Simulation summary

an isolated system of one neutral lanthanum atom and one neutral tantalum atom (energetically lowest electronic state obtained) was studied in scalar-relativistic r²SCAN, where its highest occupied orbital energy (0.9 Å apart) equals -4.33 eV, its highest occupied orbital energy (1 Å apart) equals -4.06 eV, its highest occupied orbital energy (1.1 Å apart) equals -4.04 eV, its highest occupied orbital energy (1.2 Å apart) equals -3.82 eV, its highest occupied orbital energy (1.3 Å apart) equals -3.94 eV and its highest occupied orbital energy (1.4 Å apart) equals -3.49 eV.
an isolated system of one neutral magnesium atom and one neutral silver atom (energetically lowest electronic state obtained) was studied in scalar-relativistic r²SCAN, where its highest occupied orbital energy (1.8 Å apart) equals -3.76 eV, its highest occupied orbital energy (2 Å apart) equals -3.84 eV, its highest occupied orbital energy (2.2 Å apart) equals -3.91 eV and its highest occupied orbital energy (2.4 Å apart) equals -3.98 eV.
Within scalar-relativistic r²SCAN, an isolated system of one neutral beryllium atom and one neutral yttrium atom (energetically lowest electronic state obtained) is found to have a highest occupied orbital energy (1.4 Å apart) of -4.15 eV, a highest occupied orbital energy (1.5 Å apart) of -4.03 eV, a highest occupied orbital energy (1.6 Å apart) of -3.76 eV, a highest occupied orbital energy (1.8 Å apart) of -3.11 eV, a highest occupied orbital energy (2 Å apart) of -3.52 eV and a highest occupied orbital energy (2.2 Å apart) of -3.65 eV.
Within scalar-relativistic r²SCAN, an isolated pair of neutral V and Kr atoms (lowest electronic state found) is found to have a highest occupied orbital energy (2 Å apart) of -2.57 eV, a highest occupied orbital energy (2.2 Å apart) of -2.55 eV, a highest occupied orbital energy (2.4 Å apart) of -2.58 eV, a highest occupied orbital energy (2.6 Å apart) of -2.63 eV, a highest occupied orbital energy (2.8 Å apart) of -2.67 eV and a highest occupied orbital energy (3 Å apart) of -2.70 eV.
an isolated system of one neutral aluminum atom and one neutral zinc atom (energetically lowest electronic state obtained) was studied in scalar-relativistic r²SCAN, where its highest occupied orbital energy (1.8 Å apart) equals -4.36 eV, its highest occupied orbital energy (2 Å apart) equals -4.11 eV, its highest occupied orbital energy (2.2 Å apart) equals -3.90 eV and its highest occupied orbital energy (2.4 Å apart) equals -3.74 eV.
an isolated system of one neutral molybdenum atom and one neutral tantalum atom (energetically lowest electronic state obtained) was studied in scalar-relativistic r²SCAN, where its highest occupied orbital energy (0.35 Å apart) equals -4.52 eV, its highest occupied orbital energy (0.4 Å apart) equals -2.93 eV, its highest occupied orbital energy (0.45 Å apart) equals -2.79 eV, its highest occupied orbital energy (0.5 Å apart) equals -1.94 eV, its highest occupied orbital energy (0.6 Å apart) equals -1.93 eV and its highest occupied orbital energy (0.7 Å apart) equals -1.95 eV.
an isolated system of one neutral cobalt atom and one neutral zirconium atom (energetically lowest electronic state obtained) was studied in scalar-relativistic r²SCAN, where its highest occupied orbital energy (0.25 Å apart) equals -4.46 eV, its highest occupied orbital energy (0.3 Å apart) equals -4.55 eV, its highest occupied orbital energy (0.35 Å apart) equals -5.42 eV, its highest occupied orbital energy (0.4 Å apart) equals -6.42 eV, its highest occupied orbital energy (0.45 Å apart) equals -4.79 eV and its highest occupied orbital energy (0.5 Å apart) equals -3.22 eV.
Within scalar-relativistic r²SCAN, an isolated system of one neutral magnesium atom and one neutral chromium atom (energetically lowest electronic state obtained) is found to have a highest occupied orbital energy (1.6 Å apart) of -3.57 eV, a highest occupied orbital energy (1.8 Å apart) of -3.60 eV, a highest occupied orbital energy (2 Å apart) of -3.65 eV, a highest occupied orbital energy (2.2 Å apart) of -3.73 eV, a highest occupied orbital energy (2.4 Å apart) of -3.81 eV and a highest occupied orbital energy (2.6 Å apart) of -3.89 eV.